Simulation summary

At the HSE06 level, CoNi (Pm-3m) (remark: doubtful: it includes the strain energy of another functional's geometry) shows an energy relative to the P4/nmm phase of 9.33 meV/atom.
According to RPA@r2SCAN, CsCl-type RuSi has an energy relative to the P4/nmm phase of -160.7 meV/atom.
At the HSE06 level, TiNi (R-3m) (remark: doubtful: it includes the strain energy of another functional's geometry) shows an energy relative to the P4/nmm phase of 196.0 meV/atom.
At the optB88-vdW level, PbO (P63mc) shows an energy relative to the P4/nmm phase of 118.9 meV/atom.
At the WC level, FeAlGe (Pnma) (remark: doubtful: it includes the strain energy of another functional's geometry) shows an energy relative to the P4/nmm phase of 93.99 meV/atom.
At the HSE06 level, HfMoNb (P3m1) (remark: doubtful: it includes the strain energy of another functional's geometry) shows an energy relative to the P4/nmm phase of 26.56 meV/atom.